{"compound": "zinc-blende GaP", "space_group": "F-43m", "system": "Sb on P's site", "method": "DD-RSH-CAM", "remark": "this charge state isn't settled", "Sb–Ga nearest-neighbour bond length for charge +1 [Å]": 2.55, "Sb off-site displacement, q = +1 [Å]": 0.02}